DFT results

| formula | space group | case | functional | remark | result |
|---|---|---|---|---|---|
| Pt3O4 | Pm-3n | - | LDA | - | density of states within about 0.4 eV of the Fermi energy 0.729 states/eV per atom |
| tetragonal Pd3YMg2 | P4/mmm, #123 | - | r2SCAN | - | density of states within about 0.4 eV of the Fermi energy 0.407 states/eV per atom |
| Hf2TiNi | P4/mmm | Nb substituting for Hf, 1 in 16 | PBEsol | - | density of states within about 0.4 eV of the Fermi energy 1.034 states/eV per atom |
| Ag6Cu5Al | Amm2 | neutral Cu vacancy (next to 4 Ag, 2 Al and 6 Cu), 36-atom cell | r²SCAN+D4 | - | density of states within about 0.4 eV of the Fermi energy 0.300 states/eV per atom |
| tetragonal InCu6O8 | I4/mmm, #139 | substitutional S impurity at the O site, 1 in 16 | LDA | - | density of states within about 0.4 eV of the Fermi energy 0.452 states/eV per atom |
| CsCl-type iron monoaluminide | - | substitutional vanadium impurity at the Al site, 1 in 16 | r2SCAN | doubtful | density of states within about 0.4 eV of the Fermi energy 0.551 states/eV per atom; spin polarization near E_F -40.64 %; M_tot per cell 10.69 μB; highest spin moment of any atom 1.957 μB |
| tetragonal In3Rh4Mg | I4/mmm, #139 | neutral antisite Mg on the In sublattice (site 1 of 2), 32-atom cell | r2SCAN | - | density of states within about 0.4 eV of the Fermi energy 0.254 states/eV per atom |
| rhombohedral Sc4S | R-3m, #166 | - | PBEsol | - | density of states within about 0.4 eV of the Fermi energy 1.333 states/eV per atom |
| tetragonal AlLuY2N | P4/mmm, #123 | - | r2SCAN | - | density of states within about 0.4 eV of the Fermi energy 0.394 states/eV per atom; E_mix (ref. Y3AlN and Lu3AlN, both Pm-3m) 5.767 meV per atom |
| rhombohedral Ga8InAg6 | R-3, #148 | neutral antisite Ga on the Ag sublattice, 30-atom cell | HISS | - | density of states within about 0.4 eV of the Fermi energy 0.235 states/eV per atom |
| cubic IrNb3 | Pm-3n, #223 | substitutional Fe impurity at the Ir site, 1 in 8 | HSE06 | - | density of states within about 0.4 eV of the Fermi energy 0.455 states/eV per atom |
| Ba2SrMgO | P4/mmm | K substituting for Ba, 1 in 12 | HSE06 | - | density of states within about 0.4 eV of the Fermi energy 0.593 states/eV per atom |